Simulation summary

r2SCAN+rVV10 predicts that the reaction O-H* + ZnEt2 → O-ZnEt* + C2H6 (first ligand exchange) on (10-10) face of AlN with all outermost Al singly OH-terminated and all outermost N singly H-terminated (computational cell spanning 0.93 nm^2) has a top of the slab's occupied states referenced to vacuum after the step once any gaseous product has left of -6.15 eV, a slab ε_LUMO referenced to the vacuum level (after the step, any evolved gas removed) of -1.96 eV and a change in outward dipole moment per cell from the pre-reaction to the post-reaction surface (any gaseous product removed) of -0.03 e Å.

r2SCAN+rVV10 predicts that the etch step (*N)2(*NH)SiF + FNO(g) → (*N)2SiF2 + *NH(NO) (FNO breaking the Si-N back bond (to *NH)) on β-Si3N4(0001) with 6.0 F and 6.0 NH per nm² (1.50 nm² cell) (remark: one edge is a state of the slab's back) has a vacuum-aligned HOMO level of the starting slab of -6.26 eV and a slab LUMO energy vs. vacuum before the reaction step of -1.67 eV.

r2SCAN+rVV10 gives the etch step HF(g) → F (on 1 La) + H (on 1 O) (HF splitting its H-F bond, starting over La and O) on clean La2O3(0001) (hexagonal polymorph) (lateral cell size: 1.20 nm²) a vacuum-aligned HOMO level of the starting slab of -5.80 eV, a slab LUMO energy vs. vacuum before the reaction step of -1.34 eV and a change in the slab's outward dipole per simulation cell from the unreacted surface to the products before desorption of -0.36 e Å.

r2SCAN+rVV10 predicts that the reaction OH* + tBuOH → OtBu* + H2O (surface group's replacement) on hydroxylated monoclinic HfO2(-111), with 2.3 terminal OH and 2.3 bridging OH per nm² (1.31 nm² cell) has a top of the slab's occupied states referenced to vacuum after the step once any gaseous product has left of -6.12 eV, a slab ε_LUMO referenced to the vacuum level (after the step, any evolved gas removed) of -2.03 eV and a change in outward dipole moment per cell from the pre-reaction to the post-reaction surface (any gaseous product removed) of 0.10 e Å.

r2SCAN+rVV10 predicts that the etch step Br2(g) → Br (on 1 O) + Br (on 1 Zr) (Br2 breaking its Br-Br bond) on bare monoclinic ZrO2(-111) (1.33 nm² cell) has a vacuum-aligned HOMO level of the starting slab of -6.88 eV, a slab LUMO energy vs. vacuum before the reaction step of -2.72 eV and an outward dipole moment of the cell at the TS relative to the unreacted surface of -0.39 e Å.

r2SCAN+rVV10 predicts that the reaction O-H* + O-Ga(OH)2* → (O)2Ga(OH)* + H2O (condensation; following O-H* + GaMe3 → O-GaMe2* + CH4 and then O-GaMe2* + H2O → O-GaMe(OH)* + CH4 and then O-GaMe(OH)* + H2O → O-Ga(OH)2* + CH4; the grafted Ga is bonded to one O and one OH of the surface) on amorphous SiO2 with a surface OH density of 4.1 nm⁻² (computational cell spanning 1.45 nm^2) (remark: one patch of a glass that a learned potential made) has a vacuum-referenced highest occupied level of the unreacted slab of -7.64 eV, an energy of the slab's lowest unoccupied state relative to the vacuum level before reaction of -1.74 eV and an outward dipole moment of the cell at the transition state relative to the unreacted surface of 0.00 e Å.

r2SCAN+rVV10 gives the reaction O-H* + Ti(OMe)4 → O-Ti(OMe)3* + MeOH (first ligand exchange) on (0001) surface of α-Al2O3, hydroxylated with 15.3 bridging OH per nm² (computational cell spanning 1.37 nm^2) a top of the slab's occupied states referenced to vacuum after the step once any gaseous product has left of -5.94 eV, a slab ε_LUMO referenced to the vacuum level (after the step, any evolved gas removed) of -1.68 eV and a change in outward dipole moment per cell from the pre-reaction to the post-reaction surface (any gaseous product removed) of -0.28 e Å.

r2SCAN+rVV10 gives the etch step (*Si)Ge(OH)3 + H(g) → *Si• + GeH(OH)3(g) (H• breaking the last Ge-Si back bond, from the Ge side) on Si(111) surface with each topmost Si atom bonded to one H atom (lateral cell size: 1.15 nm²) (remark: its k-points omit Γ, so the gap may be too wide) a vacuum-aligned HOMO level of the starting slab of -5.17 eV, a slab LUMO energy vs. vacuum before the reaction step of -3.74 eV, a top of the slab's occupied states relative to vacuum at the end of the step, with any evolved gas removed of -5.06 eV and a position of the slab's lowest empty electronic level after the step and loss of any gaseous product (vacuum level set to zero) of -3.96 eV.

r2SCAN+rVV10 predicts that the reaction Zn(C2H5)2(g) → ZnC2H5* + C2H5* (dissociative adsorption; ZnC2H5 goes to the N atom and C2H5 to the Ga atom) at two bonded surface atoms (bare Ga and bare N) on bare (11-20) face of GaN (computational cell spanning 1.14 nm^2) (remark: its k-points omit Γ, so the gap may be too wide) has a vacuum-referenced highest occupied level of the unreacted slab of -6.22 eV and an energy of the slab's lowest unoccupied state relative to the vacuum level before reaction of -3.12 eV.

r2SCAN+rVV10 predicts that the etch step (*Ge)2(*SiH)Ge• + ClF3(g) → (*Ge)2(*SiH)GeF + ClF2(g) (the dangling bond taking F from ClF3) on H-terminated Si0.5Ge0.5(100)-(2×1) with one H per dimer atom (lateral cell size: 1.22 nm²) (remark: its k-points omit Γ, so the gap may be too wide; one random arrangement of the alloy) has a vacuum-aligned HOMO level of the starting slab of -4.99 eV and a slab LUMO energy vs. vacuum before the reaction step of -4.10 eV.

r2SCAN+rVV10 gives the etch step (*Ge)2(*GeH)Ge(OH) + H2O(g) + NH3(g) → (*Ge)2Ge(OH)2 + *GeH2 + NH3(g) (H2O breaking the Ge-Ge dimer bond, with NH3 as the proton's relay) on Ge(100)-(2×1):H with one H per dimer atom (lateral cell size: 1.28 nm²) (remark: its k-points omit Γ, so the gap may be too wide) a vacuum-aligned HOMO level of the starting slab of -4.93 eV and a slab LUMO energy vs. vacuum before the reaction step of -3.54 eV.

r2SCAN+rVV10 gives the etch step *SbH2 + *SbH → *Sb + SbH3(g) (SbH3 forming from SbH2 and a neighbouring SbH; once the site has reacted with 3 HCl) on (110) face of GaSb with no preadsorbed species (lateral cell size: 1.58 nm²) (remark: its k-points omit Γ, so the gap may be too wide; the initial surface may have a lower form) a vacuum-aligned HOMO level of the starting slab of -5.62 eV and a slab LUMO energy vs. vacuum before the reaction step of -4.30 eV.

r2SCAN+rVV10 predicts that the etch step (*C)3Si• + HF(g) → (*C)3SiF + H(g) (the dangling bond taking F from HF) on 4H-SiC(0001):H (1 H per top Si) (lateral cell size: 0.98 nm²) (remark: on the hexagonally stacked one of this polytype's two terraces) has a top of the slab's occupied states relative to vacuum at the end of the step, with any evolved gas removed of -6.32 eV, a position of the slab's lowest empty electronic level after the step and loss of any gaseous product (vacuum level set to zero) of -3.50 eV and a change in outward dipole moment per cell after the reaction step and removal of any gaseous product, relative to the surface before the step of -0.09 e Å.

r2SCAN+rVV10 predicts that the reaction Cl(g) + H* → HCl(g) (abstraction by a radical) at a surface Si atom on Si(111):H (computational cell spanning 1.15 nm^2) (remark: its k-points omit Γ, so the gap may be too wide) has a vacuum-referenced highest occupied level of the unreacted slab of -5.00 eV and an energy of the slab's lowest unoccupied state relative to the vacuum level before reaction of -3.74 eV.